First-principles data

With DFT (PBEsol), we obtain for PbFe2ZrO6 (space group R3) (remark: doubtful: it includes the strain energy of another functional's geometry) a formation energy of -1.8 eV atom⁻¹. With Stillinger-Weber (force field), we obtain for Cd2SeTe (space group R3m) (+3% biaxial strain in the (0001) plane) a mean atomic volume of 32 Å^3/atom. With MACE-MPA-0 (machine-learned potential), we obtain for wurtzite carborundum a lowest zone-center optical phonon frequency (negative if imaginary) of 260.6 cm^-1. Calculations on a nanosheet of stannous selenide (SnSe) (+1% biaxial strain in its plane) with DFT (PBEsol) yield a calculated electronic band gap of 0.8 eV. Calculations on Cu3PAs (space group Pmm2) with r2SCAN+D3(BJ) yield a calculated electronic band gap of 0.0 eV. Calculations on ZnAl (space group R-3m) (on the lattice of CdAl) with optB88-vdW yield a lowest zone-center optical phonon frequency (negative if imaginary) of 37.58 cm^-1. With DFT (LDA), we obtain for CuPt-ordered InGaSb2 (at 6 GPa) a mean atomic volume of 28 Å^3/atom. With DFT (PBEsol), we obtain for LaYSc2O6 (space group P4/mmm) (on the lattice of LaYTi2O6) a calculated electronic band gap of 2.4 eV.